Calculated properties

We ran r2SCAN+rVV10 on a vacuum-separated Hf₀.₅Zr₀.₅O₂ (010) slab containing 6 cation planes and constructed from the non-centrosymmetric orthorhombic structure (space group Pca2_1) (polar axis c, Hf and Zr in alternate planes, at -3% biaxial strain, bare) (remark: not checked against measurements; it may have no barrier to the lower form; only metastable) and found that its polar displacement ratio u_mid/u_bulk (mid-film component along u_bulk) is 80 % and its magnitude of the cation off-centring relative to the anions, perpendicular to the surface, at the centre of the film is 0.004 angstrom.